First-principles data

compound; space group; method; remark; result
cesium copper zirconium sulfide Cs₂Cu₂ZrS₄; #21; r2SCAN+rVV10; -; mean energy of the filled sulfur 3p states measured from the valence band edge -2.64 eV
neodymium copper germanide NdCu₂Ge₂; #139; r2SCAN; -; bulk elastic modulus 107 GPa
magnesium cobalt vanadium oxide Mg₆CoVO₈; #123; r2SCAN+U; -; "E_hull 71 meV atom⁻¹; D_calc 4.20 g/cm³"
ScNi9Al2; P4/mmm; r2SCAN; metallic, and in good metals electrons carry most of the heat; "B/G ratio 2.01; vl 6.40 km s⁻¹; transverse wave speed cT 3.50 km s⁻¹; average sound speed v_avg 3.90 km s⁻¹; θ_Debye 516 K; κL,min 1.5 W m-1 K-1"
intermetallic Mg₃IrPd₂Sn₃; #189; r2SCAN; -; "mean Bader effective charge QB of Mg 1.60 e; mean Bader effective charge QB of Ir -2.36 e; mean Bader effective charge QB of Pd -1.03 e; mean Bader effective charge QB of Sn -0.12 e"
intermetallic YCu₆Ga₄; #187; r2SCAN; -; ΔHf -0.25 eV per atom
AuIr2Te4; Fd-3m; r2SCAN+rVV10; -; "mean Bader effective charge QB of Au -0.31 e; mean Bader effective charge QB of Ir -0.38 e; mean Bader effective charge QB of Te 0.27 e"
NaSnBrF2; P21/m; r2SCAN; -; "conduction-band density-of-states effective mass 1.7 m₀; effective conduction band density of states (300 K) 5.6e+19 cm⁻³; splitting between the lowest and second-lowest conduction bands 0.25 eV; effective mass of holes 1.5 m₀; m*_DOS,h 2.9 m₀; effective density of states for holes at room temperature 1.3e+20 cm⁻³"